{"compound": "Sr₂Cu", "space_group": "I4/mmm", "system": "(100) surface, 9.5 Å thick layer", "method": "mBEEF", "electron work function [eV]": 2.99}
{"compound": "ordered NbW₀.₈Mo₀.₂", "space_group": "P4/mmm", "system": "(110) surface, 4.5 Å thick layer", "method": "r²SCAN", "electron work function [eV]": 4.49}
{"compound": "Sc₄AsS₃", "space_group": "I4/mmm", "system": "(100) surface, 7.8 Å thick layer", "method": "r²SCAN", "electron work function [eV]": 2.96}
{"compound": "YZnRhGe₂", "space_group": "I-4m2", "system": "(100) surface, 4.0 Å thick layer", "method": "r²SCAN", "electron work function [eV]": 4.00}
{"compound": "Sn₄S₅", "space_group": "I4/m", "system": "(001) surface, 8.3 Å thick layer", "method": "LDA", "electron work function [eV]": 4.83}
{"compound": "La4RhIn", "space_group": "C2/c", "system": "(001) surface, 11.2 Å film", "method": "HSE06", "electron work function [eV]": 2.70}
{"compound": "TaAuAl", "space_group": "P4/nmm", "system": "(100) surface, 8.5 Å thick layer", "method": "r2SCAN+SOC", "electron work function [eV]": 4.07}
{"compound": "LaRhSb2", "system": "(100) film, about 13 Å thick (on the ordered crystal's own axes), with Lu for the outermost La", "method": "r²SCAN", "electron work function [eV]": 4.24}